{"compound": "bilayer Ruddlesden-Popper Sr₃Mo₂O₇", "method": "Meep, on r2SCAN", "WGP extinction ratio at 365 nm [dB]": 1.2, "TM transmittance of the wire-grid polarizer at 365 nm [%]": 91}